Computed values

Compound & Space group & Method & Computed E$_g$ [eV] & experiment \\
\hline
orthorhombic SnZnSbP & I2$_1$2$_1$2$_1$, no. 24 & r²SCAN+rVV10 & 0.2 & - \\
tetragonal Zr$_2$Sr$_3$O$_7$ & I4/mmm, no. 139 & DFT (r2SCAN) & 3.8 & - \\
tetragonal PaNa$_3$F$_8$ & I4/mmm, no. 139 & DFT (r2SCAN) & 4.9 & - \\
cubic FeLi$_6$H$_8$ & Fm$\bar{3}$m, no. 225 & hybrid DFT (HSE06) & 3.1 & - \\
RuLuSr$_2$O$_6$ double perovskite & - & hybrid DFT (HSE06) & 2.3 & - \\
Cd2PtO4 & Pbam & hybrid DFT (HSE06) & 2.0 & - \\
tetragonal Al$_2$AgNaSe$_4$ & I$\bar{4}$, no. 82 & hybrid DFT (HSE06) & 2.8 & - \\
orthorhombic Nb$_4$O$_5$ & Cmmm, no. 65 & DFT (r2SCAN) & 0.0 & - \\
triclinic GaSbO$_4$·H$_2$O & P$\bar{1}$, no. 2 & hybrid DFT (HSE06) & 3.5 & - \\
tetragonal In$_3$CuP$_2$S$_2$ & P$\bar{4}$m2, no. 115 & hybrid DFT (HSE06) & 1.1 & - \\
tetragonal K$_5$Cs$_2$O$_2$Br$_3$ & I4/mmm, no. 139 & hybrid DFT (HSE06) & 2.4 & - \\
monoclinic GaTe & C2/m & hybrid DFT (HSE06) & 1.7 & band gap = 1.8 eV (layered, 0 K) \\